DFT results

When the first TS of HF₂⁻ cleaving the Si–Ge bond of Si(OH)₃–GeH₃, a SiGe cluster, with NH₄⁺ present, in aqueous solution (3 further explicit waters, etchant at 1 mol/L, its parts already together, associative path; at this point: Si-F forms) is calculated with ωB97M-V/SMD//B3LYP-D4, the Wiberg bond order between the central Si and the leaving Ge is 0.89, the partial charge on the central Si from IAO population analysis is 1.56 e, the IAO-derived partial atomic charge on the Ge being displaced is 0.14 e and the Wiberg index of the developing Si···F bond is 0.18.
When the second transition state in the aqueous oxidation of the Si-Ge bond of Si(GeH3)3-GeH3 (a cluster model of SiGe) by H2O2 with F⁻ (3 further explicit waters, etchant at 1 mol/L, its parts already together, multistep oxidation; at this point: Ge-O forms, Si-Ge breaks, O-O breaks and H transfer) is calculated with ωB97M-V/SMD//B3LYP-D4, the Wiberg bond order between the central Si and the leaving Ge is 0.71, the partial charge on the central Si from IAO population analysis is 0.42 e and the IAO-derived partial atomic charge on the Ge being displaced is 0.21 e.
When the third transition state in the aqueous cleavage of the Si-Ge bond of SiH2(GeH3)-GeH3 (a cluster model of SiGe) by HF with H3O⁺ (3 further explicit waters, etchant at 1 mol/L, its parts already together, associative path; at this point: 2 H transfers) is calculated with ωB97M-V/SMD//B3LYP-D4, the Wiberg bond order between the central Si and the leaving Ge is 0.04, the partial charge on the central Si from IAO population analysis is 0.92 e and the IAO-derived partial atomic charge on the Ge being displaced is -0.22 e.
We ran ωB97M-V/SMD//B3LYP-D4 on the first transition state in the aqueous cleavage of the Si-Ge bond of Si(GeH3)(OH)2-GeH3 (a cluster model of SiGe) by HF (6 further explicit waters, etchant at 1 mol/L, associative path; at this point: Si-F forms) and found that its Wiberg bond order between the central Si and the leaving Ge is 0.92, its partial charge on the central Si from IAO population analysis is 1.15 e, its IAO-derived partial atomic charge on the Ge being displaced is 0.17 e and its Wiberg index of the developing Si···F bond is 0.14.
When the third transition state for cleavage of the Si–Ge bond in the SiGe cluster model SiF₃-Ge(GeH₃)₃ by HF₂⁻ in aqueous solution (3 further explicit waters, etchant at 1 mol/L, associative path; at this point: Si-Ge breaks) is calculated with ωB97M-V/SMD//B3LYP-D4 (remark: the vibrations don't confirm a saddle), the Wiberg bond order between the central Si and the leaving Ge is 0.07, the partial charge on the central Si from IAO population analysis is 2.07 e and the IAO-derived partial atomic charge on the Ge being displaced is -0.42 e.
We ran ωB97M-V/SMD//B3LYP-D4 on TS1 for Si-Ge cleavage of Si(GeH₃)(OH)₂-GeH₃ (SiGe cluster model) by aqueous F⁻ (4 further explicit waters, etchant at 1 mol/L, associative path; at this point: Si-F forms) and found that its Wiberg bond order between the central Si and the leaving Ge is 0.83, its partial charge on the central Si from IAO population analysis is 1.23 e, its IAO-derived partial atomic charge on the Ge being displaced is 0.08 e and its Wiberg index of the developing Si···F bond is 0.21.
We ran ωB97M-V/SMD//B3LYP-D4 on the TS2 structure for aqueous-phase Si–Ge scission of SiH₂(OH)-GeH₃ (a molecular model of SiGe) by the NH₂O⁻ anion (3 further explicit waters, etchant at 1 mol/L, associative path; at this point: Si-Ge breaks) and found that its Wiberg bond order between the central Si and the leaving Ge is 0.36, its partial charge on the central Si from IAO population analysis is 1.24 e and its IAO-derived partial atomic charge on the Ge being displaced is -0.28 e.
When the second activated complex formed as water breaks the Si–Ge bond of Si(OH)₃-GeH₃ (a cluster mimicking SiGe) with the help of H₃PO₄ in an aqueous medium (3 further explicit waters, etchant at 1 mol/L, associative path; at this point: Si-Ge breaks and H transfer) is calculated with ωB97M-V/SMD//B3LYP-D4, the Wiberg bond order between the central Si and the leaving Ge is 0.37, the partial charge on the central Si from IAO population analysis is 1.80 e and the IAO-derived partial atomic charge on the Ge being displaced is -0.28 e.
We ran ωB97M-V/SMD//B3LYP-D4 on the first transition state for acid hydrolysis with H₃O⁺ of the SiGe cluster model Si(GeH₃)₂(OH)-GeH₃ at its Si-Ge bond, in water (3 further explicit waters, etchant at 1 mol/L, direct path with no adduct; at this point: Si-O forms, Si-Ge breaks and H transfer) and found that its Wiberg bond order between the central Si and the leaving Ge is 0.17, its partial charge on the central Si from IAO population analysis is 1.04 e, its IAO-derived partial atomic charge on the Ge being displaced is -0.37 e and its Wiberg index of the developing Si···O bond is 0.66.